DFT results

Formula & Case & Functional & Remark & XPS chemical shift ΔEb of the O 1s level relative to its mean in the defect-free film [eV] \\
\hline
a-InGaZnO4 & O atom (neighbours Ga at 1.81 Å (which has 4 O), In at 2.06 Å (4 O), In at 2.15 Å (6 O); 3.75 Å from the defect) at interstitial H (charge -1; as H on metal; nearest metals In at 1.9 Å, In at 2.2 Å, Ga at 2.6 Å, Ga at 2.6 Å and Zn at 2.8 Å) & r2SCAN ΔSCF & not checked against measurements; a learned potential made the glass; usually not the lowest form at this charge; without the cell's charged background, about 0.2 eV higher per unit of positive charge & -0.27 \\